We ran AM05 on Ga3P2N (Cmc21) (remark: doubtful: it includes the strain energy of another functional's geometry) and found that its E_mix (ref. GaN and GaP, both P63mc) is 90.23 meV atom⁻¹.